Computed values

orthorhombic Cu4Y3Si4 in Immm, no. 71, r2SCAN structure, axes a < b < c by HSE06 + Boltzmann transport with a constant relaxation time (remark: the same calculation in r2SCAN missed its lab check on Hall coefficients for a constant mean free path; so anisotropic that a polycrystal's value can lie far from the mean) -> ordinary RH at 295 K (H ∥ a, low-field limit, negative if electron-like) 4.46 ×10⁻¹⁰ m³/C, ordinary low-field Hall coefficient RH for B ∥ b at 295 K (negative for electrons) 1.62 ×10⁻¹⁰ m³/C, ordinary part of the weak-field Hall coefficient at 295 K for H//c (RH < 0 if electron-like) 9.50 ×10⁻¹⁰ m³/C, direction-averaged ordinary low-field Hall coefficient RH at 295 K (negative for electrons) 5.19 ×10⁻¹⁰ m³/C